Computed values

CsErS2 [R-3m, No. 166] by DFT (PBEsol) => volume 27.7 Å³/atom
PbMg4Te2Se3 [Cm] by DFT (PBEsol) => shear modulus (Hill average) 7.89 GPa, Young's modulus (Hill average) 21.88 GPa, Poisson's ratio (Hill average) 0.387, longitudinal speed of sound in a polycrystal 3.145 km/s, transverse speed of sound in a polycrystal 1.350 km/s
YZn2AlSi [Imm2] by DFT (PBEsol) => volume 17.2 Å³/atom
CoCu2Al3 [C2/m, No. 12] by r2SCAN meta-GGA => density of states within about 0.4 eV of the Fermi level 0.369 states/eV per atom, highest zone-centre vibration of the computed cell 358.2 cm⁻¹
IrAlO4 [Cmmm, No. 65] by SevenNet-l3i5 (machine-learned potential) => lowest optical phonon at the zone centre (negative if imaginary) 141.7 cm⁻¹
ordered PbZnS0.5Se1.5 [Pm, No. 6] by optPBE-vdW => volume 25.6 Å³/atom
1T-PtTe2, +0.75% shear deformation between [1-100] and [11-20] by r²SCAN+SOC => density of states within about 0.2 eV of the Fermi level 0.388 states/eV per atom, mean Fermi velocity 4.847 10⁵ m/s, energy relative to the unstrained cell 0.223 meV/atom, shear stress 0.365 GPa
Zr2TiV3O2 [Imm2] by PET-OMat-S (machine-learned potential) (remark: doubtful: the cell is unstable against strain in DFT) => bulk modulus 108 GPa